Calculated properties

Crystal	Space group	System	Functional	Remark	Result
orthorhombic HfSnO3	Pbam, #55	-	r2SCAN	-	magnetic moment per atom 0.0 μB/atom
tetragonal Fe5Si2B	I4/mcm, #140	-	PBEsol	the magnetic order is undecided	magnetic moment per atom 1.0 μB/atom
tetragonal ZrNiAu	I4mm, #107	(211) slab, non-spin-polarized	r2SCAN	-	E_surf 1.9 J/m2
Pb18ZrTiO22	I4	(100) surface	r²SCAN+rVV10	-	E_surf 0.7 J/m2
Ti4N	Cmmm	(110) surface	r²SCAN+rVV10	-	WF 4.0 eV
Ta27N28	P-6m2	no spin	r2SCAN	-	density 14.84 g/cm3; cohesive energy 7.53 eV/atom; D(EF) 0.094 per eV per atom
hexagonal Sc3Mo2Si3	P63/mcm, #193	(10-10) slab	r2SCAN	-	WF 3.2 eV
B33 titanium nickelide	-	(010) slab	r2SCAN	on (010), with the saddle 0.71 eV below the gas	r2SCAN activation energy for H2O dissociation from the gas phase 0.00 eV